First-principles data

r²SCAN+rVV10//rev-vdW-DF2 run on SiH₂CH₃ on CH₃-covered, Si-terminated TaSi₂(101̄2) (CH₃ coverage 7.9 nm⁻²), 1.53 nm² cell (remark: the same calculation in rev-vdW-DF2 missed its lab check on clean surfaces; the surface itself rearranges; the layer rearranges into a higher form than its reference, and a lower one may exist; an adsorbed state may be short-lived; the layer has a lower arrangement that the search missed) finished: formation energy relative to CH₄(g), SiH₄(g) and H₂(g) = 0.38 eV, adsorption energy penalty vs. the clean surface (positive = weaker binding) = 1.28 eV
PBEsol run on 2×1-reconstructed (100) face of silicon with one hydrogen atom chemisorbed on every dimer atom, band of the Si-Cl stretch of Cl bonded to Si (one mode per cell) at the reacting site after the step Si-H* + HfCl4 → Si-Cl* + HfHCl3, 1.2 nm² cell (remark: the product may have lower forms) finished: harm. freq. = 515 1/cm
RPBE run on Pt₂Si (diplatinum silicide) in I4/mmm, in tension along [001], other stresses relaxed (remark: past the first instability in r2SCAN) finished: σ_true at 32.5% tensile strain = 29.7 GPa, σ_true at 35% tensile strain = 30.0 GPa, σ_true at 37.5% tensile strain = 30.1 GPa, σ_true at 40% tensile strain = 30.0 GPa, σ_true at 42.5% tensile strain = 29.7 GPa, σ_true at 45% tensile strain = 29.3 GPa
TASK on r²SCAN geometries run on InAs (F-43m) with Sn on 1.56% of the As sites (2.8×10²⁰ cm⁻³), periodic array of neutral dopants, at the undoped r2SCAN+rVV10 lattice, no spin-orbit coupling (remark: not checked against measurements; its carriers are neither clearly free nor bound) finished: CBM shift upon doping, with host-core alignment = 0.046 eV, unfolded weight at the conduction band edge Ec = 98 %, CBM weight on Sn = 0.5 %
PBEsol ΔSCF on r²SCAN+rVV10 geometries run on adsorbate-free Cu(111), surface Cu atom (bonded to 9 Cu, and to Mo of the adsorbate; 0.1 Å below the adsorbate-free surface's top heavy atom; Cu-Cu 2.45 to 2.58 Å, Cu-adsorbate Mo 3.07 Å) beside the adsorbed product of the step MoO2Cl2 → MoOCl2* + O*, coverage 1.14 per nm² (remark: its lab check passed, but had no case like this; not fully relaxed in its magnetic state; the product may have lower forms) finished: Cu 2p3/2 core-level binding energy relative to EF (calibrated against one experimental peak) = 932.68 eV, XPS chemical shift of Cu 2p3/2 from the substrate component = -0.13 eV
r²SCAN+rVV10 run on individual In atom on the (111) surface of Ag finished: distance to the closest Ag atom at the transition state for the easiest surface hop = 2.81 Å, Δz from the clean surface's topmost atom, at the saddle point of the hop with the lowest activation energy = 2.33 Å, q_Bader(TS), lowest-barrier hop = 0.40 e, abs(ms) of the adatom from Hirshfeld partitioning, saddle point of the lowest-barrier hop = 0.00 Bohr magnetons
DD-PBE0 on HSE06 geometries run on C (carbon) in Fd3̄m, (S_{C}–Ge_{C}) defect complex, charge -1, spin 1/2, about Cs symmetry, nucleus: C with 3 C at 1.50 Å and 1 S at 1.97 Å, with the most spin finished: isotropic HFCC for ¹³C = 192 MHz, ¹³C anisotropic hyperfine parameter b (A∥ = a + 2b) = 36.3 MHz, Voronoi spin population of the atom = 0.312 electrons
HSE06-D3(BJ)//r²SCAN+rVV10 run on (001) CuCl₂, ligand transfer Cl* + Sn(acac)2 → acac* + SnCl(acac), which hands acac to a top Cu atom (originally bonded to 4 Cl), 1.67 nm² cell (remark: not checked against measurements; a lower magnetic state may exist) finished: reaction energy from the separated reactants to the separated products, in the surface's lowest form found = 0.68 eV
ωB97X-D3(BJ) run on gas-phase oxidative-addition pathway from Ni(PF₃)₃ + CH₃CH₂I to Ni(C₂H₅)I(PF₃)₃ (remark: the path may end in a higher isomer of the product) finished: q(Ni) (Hirshfeld, product) = -0.15 e
r²SCAN with half a core hole run on amorphous oxide with a metal composition of In:Ga:Zn = 2:1:3, hydroxyl's O at interstitial H (charge +1) (remark: such values missed their lab check; a learned potential made the glass; some sites include a lasting rearrangement of the glass) finished: mean O K-edge absorption onset over the 5 sites bonded to 1 In, 1 Ga and 1 Zn (cross-section threshold 0.25 Mb, 1 eV broadening, calibrated to the measured ZnO peak) = 533.73 eV, mean E_onset at the O K edge (5 sites bonded to 1 In + 2 Zn, threshold 0.25 Mb, broadening 1 eV, calibrated to expt. ZnO peak) = 533.50 eV, mean O K-edge NEXAFS onset of the 5 sites having 3 Zn as bonded neighbours (threshold of 0.25 Mb, spectra broadened by 1 eV and calibrated to the experimental peak of ZnO) = 533.94 eV, O K-edge XAS centroid (528–548 eV, 1 eV broadening, calibrated to the measured ZnO peak, averaged over 29 sites) = 540.02 eV, min E_centroid across 29 sites for O K-edge XAS (528–548 eV, 1 eV broadening, calibrated on the measured ZnO peak) = 539.47 eV, center of gravity of the O K-edge absorption spectrum between 528 and 548 eV (broadened by 1 eV, calibrated against the measured peak of ZnO, highest of 29 sites) = 540.50 eV
r2SCAN run on amorphous In-Ga oxide (In:Ga = 1:1), O atom (of a hydroxyl; neighbours Ga at 1.87 Å (which has 4 O), Ga at 1.88 Å (4 O); H at 1.014 Å; 1.01 Å from the defect) at interstitial H (charge +1; as a hydroxyl; nearest metals Ga at 2.3 Å, Ga at 2.4 Å, Ga at 2.7 Å, Ga at 2.8 Å and In at 2.9 Å) (remark: not checked against measurements; a learned potential made the glass; without the cell's charged background, about 0.2 eV higher per unit of positive charge; with the core hole its sign may differ) finished: initial-state O 1s core-level shift (CLS) from the mean O binding energy in the defect-free film = 1.25 eV, initial-state ΔBE(O 1s) vs. the same atom without the defect = 1.94 eV
r²SCAN+rVV10 run on bare (112̄0) face of AlN, neutral Sb atom on N's site, 1.07 nm² cell (remark: includes a rearrangement of the surface) finished: change in the cell's outward dipole (with Sb in the top atomic layer, from the slab with Sb in the fifth atomic layer) = -0.16 e Å, change in the cell's outward dipole (with Sb in the second atomic layer, from the slab with Sb in the fifth atomic layer) = 0.03 e Å, change in the cell's outward dipole (with Sb in the third atomic layer, from the slab with Sb in the fifth atomic layer) = -0.09 e Å, change in the cell's outward dipole (with Sb in the fourth atomic layer, from the slab with Sb in the fifth atomic layer) = 0.02 e Å